Computed values

monoclinic HfO2 in P21/c, vacancy of O next to interstitial H, on the O site with 3 Hf neighbours at a mean 2.08 Å, net spin 1 μB at charge +2 and 0 μB at charge +1, in a metastable form at charge +1; DD-r²SCAN (remark: one charge is never the lowest (negative U); the pair isn't bound at some charges; the host also self-traps holes; such values missed their lab check); vertical emission energy for radiative hole capture at charge state +1 3.41 eV; vertical optical transition energy for hole ionization at q = +2 5.53 eV